First-principles data

We ran HSE06 on r²SCAN geometries on an O atom (bonded to 3 Ga and 1 Zn; 2.51 Å from the defect) at an O vacancy (charge 0; the missing O was bonded to 1 Ga and 3 Zn; nearest metals Zn at 1.6 Å, Zn at 1.6 Å, Zn at 1.9 Å, Ga at 2.2 Å and Ga at 3.2 Å) in amorphous Ga-Zn oxide (Ga:Zn = 1:1) (remark: such values missed their lab check; a learned potential made the glass) and found that its ¹⁷O quadrupole coupling C_Q (eQV_zz/h) is 3.12 MHz.